DFT results

At the HSE06 level, Li2PbCl6 (C2/m) shows a theoretical band gap of 2.87 eV.

According to r2SCAN+rVV10, RbGeI3 (P212121) has a theoretical band gap of 1.46 eV.

According to HSE06, BaMgH$_{4}$ (Cmcm, orthorhombic) has a theoretical band gap of 3.28 eV.

According to HSE06, BaCuScTe$_{3}$ (Cmcm, orthorhombic) has a theoretical band gap of 0.85 eV.